Simulation summary

crystal, symmetry, system, method, remark, highest optical phonon frequency at Γ [cm-1]
Ti₈Si₅Ge₃, "P2/m, No. 10", -, PET-MAD-S 1.6 (machine-learned potential), without LO-TO splitting, 393
FeS, -, sheet, DFT-PBE, without LO-TO splitting, 404
TiFe, Pm-3m, -, PET-OMat-S (machine-learned potential), without LO-TO splitting, 235
Ag₂LaPS₄, "C2/m, No. 12", -, PET-OMAD-S (machine-learned potential), without LO-TO splitting, 283
indium(II) telluride (InTe), "P6₃/mmc, No. 194", -1.2% biaxial strain in the (0001) plane, PBE+D3(BJ), without LO-TO splitting, 207
Hf4S5TeSe2, Cm, -, PET-OMat-S (machine-learned potential), without LO-TO splitting, 310
Fe₆CuNi, "P4/mmm, No. 123", -, MACE-MPA-0 (machine-learned potential), without LO-TO splitting, 263
Cu3Au-type MnPt₃, -, -, MACE-MPA-0 (machine-learned potential), without LO-TO splitting, 188